Computed values

compound, space group, case, functional, remark, result
fluorinated m-HfO₂(001) with 7.6 bridging F/nm², -, "C atom (bonded to 2 H, C and Zn, and to Hf of the surface) of intact adsorbed ZnEt2, adsorbate coverage of 0.95 per nm²", r2SCAN ΔSCF on r2SCAN+rVV10 geometries, "its lab check passed, but had no case like this; one of several forms of this termination; the surface is metastable, as it has a lower form", "C 1s core ionization energy (relative to the vacuum level of the surface with no adsorbate, calibrated using one experimental peak) 289.28 eV"
Si (silicon), -, "substitutional Te complexed with substitutional Ga, charge 0, spin 1/2, about C3v symmetry, nucleus: Si with 4 Si at 2.36 Å, 4.48 Å from the atom with the most spin, mean of 3 alike, the lower in isotropic coupling's size of 2 such", PBEsol on HSE06 geometries, the cell is far too small for this state; sensitive to the k-mesh; the isotropic part lacks core polarization, ²⁹Si isotropic hf coupling (Axx + Ayy + Azz)/3 -15.5 MHz; axial spin-dipolar term b of the ²⁹Si A-tensor (A∥ = a_iso + 2b) -0.09 MHz
amorphous indium zinc oxide with an atomic In:Zn ratio of 2:1, -, "Zn atom (neighbours O at 1.89, 2.00, 2.23 and 2.30 Å; H at 1.74 Å; nearest metal In at 3.11 Å; 1.74 Å from the defect) at an O vacancy holding one H (charge +1; as H on metal; the missing O was bonded to 4 In and 1 Zn; nearest metals Zn at 2.1 Å, In at 2.3 Å, In at 2.3 Å, In at 2.5 Å and In at 2.7 Å)", HSE06 on r2SCAN geometries, such values missed their lab check; a learned potential made the glass, electric quadrupole interaction constant C_Q(⁶⁷Zn) -28.6 MHz; asymmetry parameter η of the electric field gradient tensor 0.62
OH-terminated α-cristobalite SiO₂(101) with 4.9 single Si-OH groups per nm², -, "band of the bend of OH bonded to Si (mixed with the Si-O stretch of OH bonded to Si; motion of the slab's own bonds; the higher in wavenumber of 2 such; 4 modes per cell) at the reacting site before the step O-SiMe3* + WF6 → O-WF5* + SiMe3F (earlier: SiMe3(NMe2) binds at O-H and loses NMe2 as HNMe2), cell covering 1.6 square nanometres", r2SCAN+rVV10, -, assigned motion's contribution to the vibrational band 55 %
ordered In₀.₅Al₀.₅P, #115, Zr atom occupying an Al lattice site, hybrid DFT (HSE06), this method missed its lab check, highest stable defect charge state 1 e; lowest stable defect charge state -1 e
gaseous PFBr, -, name: bromofluorophosphorus, binary-encounter-Bethe (BEB) theory on G0W0 levels//ωB97X-D3(BJ), this method missed its lab check, peak electron-impact total ionization cross section (TICS) 8.44 Å²
C dangling bond with three Si back bonds near the interface of SiO₂ on 4H-SiC{0001} polar faces, -, "0.8 Å into the 4H-SiC from interface 2, the C face, (000-1), of 4H-SiC against SiO2, total charge 0, reaction: C-H → bare C + H on a nearby anion", RPBE, one path at one site in one model; the same calculation in HSE06 missed its lab check, energy barrier from the initial state to the transition state 2.51 eV
amorphous SiOₓ with x = 1.75 (modelled as Si40O70), -, "reaction Si-O + H2 → Si-H + H-O of one molecule with one Si-O bond, at one 1.63 Å bond picked for a low product, with the attacked Si bonded to 4 O, and the leaving O to 2 Si at an angle of 139° to the bond", rev-vdW-DF2 on r2SCAN+rVV10 geometries, "barely checked against measurements; the glass is a bond-switching model; probably about 0.2 eV too low, to judge by coupled cluster on molecules", ETS (vs. free gas + empty glass) 2.26 eV; E_act with respect to the molecule's most favorable state next to the bond 2.36 eV
amorphous In-Ga-Zn-O (In:Ga:Zn = 1:4:1), -, "O atom (bonded to 3 Ga; 2.75 Å from the defect) at an O vacancy (charge +2; the missing O was bonded to 2 Ga and 1 Zn; nearest metals Ga at 2.2 Å, Zn at 2.5 Å, Ga at 2.9 Å, Ga at 3.0 Å and Ga at 3.2 Å)", LAK on r2SCAN geometries, such values missed their lab check; a learned potential made the glass; includes a lasting rearrangement of the glass, NQCC C_Q for ¹⁷O 5.71 MHz
reaction Ir(hfac)(CO)2(g) + CH3CH2I(g) + 3/2 H2(g) → Ir(s) + 2 CF3CHO(g) + C2H2(g) + 2 CO(g) + CH4(g) + HI(g), -, hfac: hexafluoroacetylacetonate, rev-vdW-DF2, "this method missed its lab check, putting depositions too far uphill", "ΔE_elec of reaction 4.21 eV; ΔG_rxn (200 °C, each gas at 1 bar) 1.10 eV; ΔG_rxn (300 °C, each gas at 1 bar) 0.50 eV; ΔG_rxn (400 °C, each gas at 1 bar) -0.09 eV"
amorphous indium gallium oxide with an atomic In:Ga ratio of 2:1, -, "O atom (bonded to 3 In and 1 Ga at 1.89 to 2.40 Å), quenched sample no. 8, free of defects", LAK on r2SCAN geometries, such values missed their lab check; a learned potential made the glass, NQCC C_Q for ¹⁷O 1.39 MHz
amorphous In-Ga-Zn-O (In:Ga:Zn = 1:2:1), -, "O atom (bonded to 1 In, 2 Ga and 1 Zn; 3.56 Å from the defect) at interstitial H (charge +1; as a hydroxyl; nearest metals Ga at 2.4 Å, Ga at 2.5 Å, In at 2.6 Å, Ga at 2.7 Å and In at 3.0 Å)", DFT (r2SCAN), such values missed their lab check; a learned potential made the glass, NQCC C_Q for ¹⁷O 1.69 MHz; asymmetry parameter η of the electric field gradient tensor 0.48